the reaction AlH(CH3)2* → Al(CH3)2* + H* on Al/Ni-terminated NiAl(110) precovered with 3.7 (Cp) per nm² (1.64 nm² cell) was studied in harmonic transition-state theory on r2SCAN+rVV10//rev-vdW-DF2 (remark: the same calculation in rev-vdW-DF2 missed its lab check on clean surfaces' barriers; an adsorbed state may be short-lived; the layer rearranges into a higher form than its reference, and a lower one may exist), where its log10 of the reverse rate coefficient in s⁻¹ per surface site at 300 °C, for unit coverages of the reacting species equals 10.4.
Within harmonic transition-state theory on RPBE//rev-vdW-DF2, the reaction Si2H6* + Br* -> SiH3SiH2* + HBr* on silicon-terminated NbSi2(10-12) precovered with 6.5 Br/nm² (1.53 nm² surface supercell) (remark: the surface itself rearranges; the layer rearranges into a higher form than its reference, and a lower one may exist; an adsorbed state may be short-lived; the barrier may be too high, as the path starts above the reactants' lowest state) is found to have a log10 of the reverse rate coefficient in s⁻¹ per surface site at 300 °C, for unit coverages of the reacting species of -6.5.
Within harmonic transition-state theory on rev-vdW-DF2, the reaction Sc(MeCp)3* → Sc(cyclo[C(CH2)CHCHCHCH])(MeCp)2* + H* on Sc/Si-terminated ScSi(010) (axes c < a < b) (remark: this method missed its lab check on barriers; an adsorbate's ring lies on the surface, and has nearly left its metal) is found to have a log10 of the reverse rate coefficient in s⁻¹ per surface site at 300 °C, for unit coverages of the reacting species of -3.9.
Within harmonic transition-state theory on RPBE//rev-vdW-DF2, the reaction AlH2(dmap)* → AlH(dmap)* + H* on Al/Cu-terminated θ-CuAl2(101) (dmap: 1-dimethylamino-2-propoxide) (remark: the path may not begin at the reactant's pose) is found to have a log10 of the reverse rate coefficient in s⁻¹ per surface site at 300 °C, for unit coverages of the reacting species of 6.4 and a log10 of the fraction of gas-phase collisions with the surface that lead to reaction at 300 °C of -3.6.
Si2H6* → 2 SiH3* on Si-terminated TaSi2(10-12) with 9.2 nm⁻² of preadsorbed Cl (1.53 nm² surface supercell) was studied in harmonic transition-state theory on RPBE//rev-vdW-DF2 (remark: the surface itself rearranges; the layer rearranges into a higher form than its reference, and a lower one may exist; the layer has a lower arrangement that the search missed; counts from the reactant's rearranged layer; the top may be too high, as its layer is in a higher form than the reactant's; may include a further rebuilding of the surface; the layer is metastable; only an estimate, as no saddle converged), where its log10 of the reverse rate coefficient in s⁻¹ per surface site at 300 °C, for unit coverages of the reacting species equals 7.5.
the Ni(111) surface reaction step Al(CH3)2(s) + NiCl2(s) → Al(CH3)2Cl(s) + NiCl(s), with (s) denoting an adsorbed surface species was studied in harmonic transition-state theory on RPBE//rev-vdW-DF2 (remark: a bond is so stretched that an adsorbate may be little more than its pieces; a pose with a barely broken bond is lower; only an estimate, as no saddle converged), where its log10 of the reverse rate coefficient in s⁻¹ per surface site at 300 °C, for unit coverages of the reacting species equals 10.8.
the elementary step H2* → 2H* on Ir(211) in the presence of 2.2 acac* per nm² (1.82 nm² cell, acac: acetylacetonate) was studied in harmonic transition-state theory on rev-vdW-DF2 (remark: this method missed its lab check on clean surfaces' barriers; the saddle is mainly another motion than the bond's breaking), where its log10 of the reverse rate coefficient in s⁻¹ per surface site at 300 °C, for unit coverages of the reacting species equals 4.8 and its log10 of the reactive uptake coefficient at 300 °C, excluding site blocking by the layer equals -2.2.
the surface step CH3CH2OH* + F* → CH3CH2O* + HF* on the (111) face of platinum was studied in harmonic transition-state theory on r2SCAN+rVV10//rev-vdW-DF2 (remark: the same calculation in rev-vdW-DF2 missed its lab check on barriers), where its log10 of the reverse rate coefficient in s⁻¹ per surface site at 300 °C, for unit coverages of the reacting species equals 10.6.
the reaction Rh(MeCp)(chd)* + H* → Rh(chd)* + MeCpH* on Rh(100) (MeCpH: 1-methylcyclopentadiene, chd: 1,3-cyclohexadiene) was studied in harmonic transition-state theory on r2SCAN+rVV10//rev-vdW-DF2 (remark: the same calculation in rev-vdW-DF2 missed its lab check on barriers; the path may rise further; only an estimate, as no saddle converged), where its log10 of the reverse rate coefficient in s⁻¹ per surface site at 300 °C, for unit coverages of the reacting species equals -7.7.
Within harmonic transition-state theory on rev-vdW-DF2, SiH3CH3* dissociation to SiH2CH3* + H* on the (111) face of Si-terminated NiSi2 carrying 1.7 PF3 per nm² (1.15 nm² surface supercell) (remark: this method missed its lab check on clean surfaces' barriers; an adsorbed state may be short-lived) is found to have a log10 of the reverse rate coefficient in s⁻¹ per surface site at 300 °C, for unit coverages of the reacting species of -1.1.
Within harmonic transition-state theory on r2SCAN+rVV10//rev-vdW-DF2, the surface reaction MoOCl4* + SiI3* → MoOCl3* + SiClI3* on the Si-terminated (10-11) surface of hexagonal MoSi2 (remark: the same calculation in rev-vdW-DF2 missed its lab check on barriers; the surface itself rearranges; the path may rise further; only an estimate, as no saddle converged; further bonds break past the saddle) is found to have a log10 of the reverse rate coefficient in s⁻¹ per surface site at 300 °C, for unit coverages of the reacting species of 1.2.
Within harmonic transition-state theory on r2SCAN+rVV10//rev-vdW-DF2, the reaction Ru(C2H5)Cp(CO)2* → Ru(cyclo[CCHCHCHCH])(C2H5)(CO)2* + H* on Ru(10-15) (remark: the same calculation in rev-vdW-DF2 missed its lab check on barriers; an adsorbate's ring lies on the surface, and has nearly left its metal) is found to have a log10 of the reverse rate coefficient in s⁻¹ per surface site at 300 °C, for unit coverages of the reacting species of -7.3.
SiH4* dissociation to SiH3* + H* on the (112) face of Si-terminated tetragonal WSi2 carrying 4.8 CH3 per nm² (1.24 nm² surface supercell) was studied in harmonic transition-state theory on RPBE//rev-vdW-DF2 (remark: the saddle is mainly another motion than the bond's breaking), where its log10 of the reverse rate coefficient in s⁻¹ per surface site at 300 °C, for unit coverages of the reacting species equals 4.0 and its log10 of the reactive uptake coefficient at 300 °C, excluding site blocking by the layer equals -16.8.
the reaction CCCHC(C)O* → CHCC* + CCO* on Al/Cu-terminated η2-CuAl(001) (axes b < c < a) was studied in harmonic transition-state theory on optB88-vdW//rev-vdW-DF2 (remark: the same calculation in rev-vdW-DF2 missed its lab check on barriers; a much lower path may exist), where its log10 of the reverse rate coefficient in s⁻¹ per surface site at 300 °C, for unit coverages of the reacting species equals 6.5.
MoO(OH)I2* dissociation into MoOI2* and OH* on Mo(111) was studied in harmonic transition-state theory on RPBE//rev-vdW-DF2 (remark: a bond is so stretched that an adsorbate may be little more than its pieces), where its log10 of the reverse rate coefficient in s⁻¹ per surface site at 300 °C, for unit coverages of the reacting species equals 11.9.
Within harmonic transition-state theory on RPBE//rev-vdW-DF2, the surface reaction SiCl2F2_ads → SiCl2F_ads + F_ads on CoSi2(110), Co/Si termination (remark: DFT didn't follow the whole path) is found to have a log10 of the reverse rate coefficient in s⁻¹ per surface site at 300 °C, for unit coverages of the reacting species of -0.7 and a log10 of the fraction of gas-phase collisions with the surface that lead to reaction at 300 °C of -17.3.
the Al–I bond-breaking step Al[MeC(NMe)2]I2* → Al[MeC(NMe)2]I* + I* on IrAl(110) (mixed Al/Ir termination) (Me-amd: N,N'-dimethylacetamidinate) was studied in harmonic transition-state theory on optB88-vdW//rev-vdW-DF2 (remark: the same calculation in rev-vdW-DF2 missed its lab check on barriers; the barrier may be too low, as DFT didn't follow the whole path), where its log10 of the reverse rate coefficient in s⁻¹ per surface site at 300 °C, for unit coverages of the reacting species equals 4.3 and its log10 of the fraction of gas-phase collisions with the surface that lead to reaction at 300 °C equals 0.0.
Within harmonic transition-state theory on optB88-vdW//rev-vdW-DF2, the reaction AlH(Cp)* → AlH* + (Cp)* on Al/Ru-terminated RuAl(110) (remark: the same calculation in rev-vdW-DF2 missed its lab check on barriers) is found to have a log10 of the reverse rate coefficient in s⁻¹ per surface site at 300 °C, for unit coverages of the reacting species of 9.6.
Within harmonic transition-state theory on rev-vdW-DF2, the reaction HfCp2Cl2* → Hf(cyclo[CCHCHCHCH])CpCl2* + H* on Si-terminated HfSi(210) (axes b < c < a) (remark: this method missed its lab check on barriers; an adsorbate's ring lies on the surface, and has nearly left its metal) is found to have a log10 of the reverse rate coefficient in s⁻¹ per surface site at 300 °C, for unit coverages of the reacting species of 6.0.
H elimination from adsorbed cyclo[C(CH3)(SiH3)CHCHCHCH] to cyclo[C(CH3)(SiH2)CHCHCHCH]* and H* on the ZrSi2(021) surface terminated by Si (axes c < a < b) was studied in harmonic transition-state theory on RPBE//rev-vdW-DF2, where its log10 of the reverse rate coefficient in s⁻¹ per surface site at 300 °C, for unit coverages of the reacting species equals 3.2 and its log10 of the fraction of gas-phase collisions with the surface that lead to reaction at 300 °C equals -10.2.
the step Ti(CH3CH(CH2)O)* → Ti* + CH3CH(CH2)O* on the Si/Ti-terminated Ti5Si3(0001) surface was studied in harmonic transition-state theory on rev-vdW-DF2 (remark: this method missed its lab check on barriers; the program warned about an electronic state; the barrier may be too low, as DFT didn't follow the whole path), where its log10 of the reverse rate coefficient in s⁻¹ per surface site at 300 °C, for unit coverages of the reacting species equals 4.7.
Within harmonic transition-state theory on r2SCAN+rVV10//rev-vdW-DF2, the reaction Mo(CO)5* → Mo(CO)4* + CO* on Si-terminated Mo5Si3(110) (remark: the same calculation in rev-vdW-DF2 missed its lab check on barriers) is found to have a log10 of the reverse rate coefficient in s⁻¹ per surface site at 300 °C, for unit coverages of the reacting species of -1.1.
the reaction SiH2Cl2* → SiH2Cl* + Cl* on Si-terminated IrSi(011) (axes b < a < c) precovered with 5.1 F per nm² (1.57 nm² cell) was studied in harmonic transition-state theory on optB88-vdW//rev-vdW-DF2 (remark: the same calculation in rev-vdW-DF2 missed its lab check on clean surfaces' barriers; only an estimate, as no saddle converged), where its log10 of the reverse rate coefficient in s⁻¹ per surface site at 300 °C, for unit coverages of the reacting species equals 4.0.
the reaction Si3H8* + Cl* → SiH3SiH2SiH2* + HCl* on Ru/Si-terminated CsCl-type RuSi(110) precovered with 7.2 Cl per nm² (0.97 nm² surface supercell) was studied in harmonic transition-state theory on rev-vdW-DF2 (remark: this method missed its lab check on clean surfaces' barriers; an adsorbed state may be short-lived; the surface itself rearranges; the layer rearranges into a higher form than its reference, and a lower one may exist; the barrier may be too high, as the path starts above the reactants' lowest state; the barrier may be too low, as DFT didn't follow the whole path), where its log10 of the reverse rate coefficient in s⁻¹ per surface site at 300 °C, for unit coverages of the reacting species equals 0.5.